First-principles data

Crystal & Case & Method & Remark & Thermodynamic transition level ε(+2/0) relative to the valence band maximum of amorphous InGaZn$_{4}$O$_{7}$ [eV] & CTL (+2/0) depth below the a-InGaZn$_{4}$O$_{7}$ CBM [eV] & Thermodynamic transition level ε(+2/0) relative to the valence band maximum of amorphous HfO$_{2}$ [eV] & CTL (+2/0) depth below the a-HfO$_{2}$ CBM [eV] & Thermodynamic transition level ε(0/-1) relative to the valence band maximum of amorphous InGaZn$_{4}$O$_{7}$ [eV] & CTL (0/-1) depth below the a-InGaZn$_{4}$O$_{7}$ CBM [eV] \\
\hline
N on O's site near the interface of amorphous HfO2 on amorphous InGaZn4O7 & 4.0 Å into the amorphous InGaZn4O7 from interface 2, at a site bonded to 1 Ga + 2 Zn & hybrid DFT (HSE06) & one site in one model; the glass itself may hold the carrier; not converged with the cell's size; this method missed its lab check & 2.03 & 0.45 & 2.05 & 3.50 & 2.10 & 0.38 \\